{"compound": "intermediate of the gas-phase ligand exchange W((CH3)3CN)2(N(CH3)2)2 + BH3 → WH((CH3)3CN)2(N(CH3)2) + BH2N(CH3)2", "system": "singlet spin state, old bonds retained alongside the new", "method": "ωB97X-D3(BJ)", "W–N distance (bond broken in the reaction) [Å]": 2.16, "MBO of the W–N bond that breaks in the reaction": 0.51, "B–H distance (bond broken in the reaction) [Å]": 1.29, "MBO of the B–H bond that breaks in the reaction": 0.68, "d(W–H) for the bond formed by the reaction [Å]": 1.95, "W-H MBO (bond formed on reaction)": 0.29}
{"compound": "gas-phase protolysis WH2Cp2 + HN(CH3)2 → WH(N(CH3)2)Cp2 + H2", "method": "ωB97X-D3(BJ)", "new W–N bond length in the first product [Å]": 2.06, "Mayer bond order between the newly bonded W and N atoms in the first product": 0.94, "Hirshfeld charge of W in the first product [e]": 0.32, "internuclear distance R(H–H) of the bond created in the second product [Å]": 0.76, "Mayer bond order (MBO) of the H–H bond formed in the second product": 1.00}